Simulation summary

formula	case	functional	remark	lowest-energy charge state throughout the monolayer WS2 gap [e]
O dangling bond (backed by three Hf) with Cl in place of the O near the interface of amorphous HfO2 on monolayer WS2	1.9 Å into the a-HfO2 from interface 1	HISS	one site in one model; shallow levels aren't counted	0.00